First-principles data

LDA gives NiRe2O8 (P-3) (spins 120° spiral) a net magnetic moment μ of 0.00 Bohr magnetons per atom. HSE06 predicts that CuUC2 (P4/nmm, #129) has a net magnetic moment μ of 0.36 Bohr magnetons per atom.